DFT results

PBEsol predicts that monoclinic SrP$_3$ in C2/m (pressure: 1 GPa) has a spectral reflectance at 589 nm of 40.36 %, a n at 589 nm of 4.159, an extinction coefficient k at 589 nm of 1.130, a n at 193 nm of 1.724 and an extinction coefficient k at 193 nm of 2.490.
HSE06 gives monoclinic RuIrAg$_3$Al$_5$ in Cm a formation energy per atom of -0.37 eV per atom.
mBEEF predicts that cubic NbWMo$_2$ in Fm-3m (fixed NbWCr$_2$ cell) (remark: doubtful) has a Fermi velocity averaged over the Fermi surface of 7.603 10⁵ m/s.
HISS+SOC gives Cs2K4I5Br in Amm2 a computed bandgap of 4.84 eV.
HSE06 gives tetragonal LaCoZn$_6$ in P4/mmm (remark: not the ground state) a computed bandgap of 0.00 eV.
PBEsol predicts that orthorhombic KNp$_2$Te$_6$ in Immm has a formation energy per atom of -0.54 eV per atom.
mBEEF predicts that triclinic C$_{18}$H$_{14}$O$_2$Se$_2$ in P-1 has a direction-averaged hole mass m$_h$ (harmonic mean) of 1.749 m_0.
BEEF-vdW gives tetragonal Zr$_2$HgAl in P4/mmm a formation energy per atom of -0.26 eV per atom.
WC gives La2PtNi3 in R-3m a N(E) within ~0.2 eV of E$_F$ of 0.577 states/eV per atom.
PBEsol predicts that trigonal Mg$_5$SnS$_4$Te$_2$ in P3m1 has a formation energy per atom of -0.95 eV per atom.
HSE06 predicts that BaTa2Se2S4 in Cm (at 0.5 GPa) has an average electron effective mass of 0.96 m_0.
GLLB-SC predicts that monoclinic CdBH$_5$ in C2/c (fixed ZnBH$_5$ cell) has an average electron effective mass of 0.67 m_0.
r2SCAN+D3(BJ) predicts that SbPS in P4/nmm has a formation energy per atom of 0.12 eV per atom.
HSE06 predicts that tetragonal Al$_2$SbP in I-42d (pressure: 0.5 GPa) has a volume change of -0.776 %.
HSE06 gives orthorhombic Ge$_2$Si$_2$C in Imm2 a computed bandgap of 0.00 eV.
HSEsol predicts that cubic BaSrCrSnO$_6$ in F-43m has a magnetic moment of 0.20 μB per atom.